Computed values

O vacancy with extra NH, near the a-HfO2/a-SiO2 interface, 0.3 Å into the a-HfO2 from interface 1 by r2SCAN (remark: one site in one model; a metastable level in HSE06; the glass itself may hold the carrier; the same calculation in HSE06 missed its lab check) -> defect level (+2/+1) above E_V of a-HfO2 0.19 eV, defect level (+1/0) above E_V of a-HfO2 0.29 eV
Al replacing Hf near the interface of an amorphous HfO2 layer on amorphous Al2O3, at a depth of 1.1 Å in amorphous HfO2 from interface 2, 6-fold coordinated by O by HISS (remark: one site in one model; includes a wider rearrangement of the stack; involves a charge at which the stack's own anions bond to each other; not converged with the cell's size; the same calculation in HSE06 missed its lab check) -> defect level (+1/-1) above E_V of a-HfO2 1.62 eV